When monoclinic TiMo3As4 (space group Pm) is calculated with r2SCAN meta-GGA, the mean ε2 over 800–2500 nm (interband only, no Drude term) is 33.
We ran r2SCAN meta-GGA on orthorhombic Sc2SiSe (space group Cmcm) and found that its scandium 3d density of states at the Fermi energy per eV per scandium atom is 0.74, its silicon 3p density of states at the Fermi energy per eV per silicon atom is 0.12 and its selenium 4p density of states at the Fermi energy per eV per selenium atom is 0.053.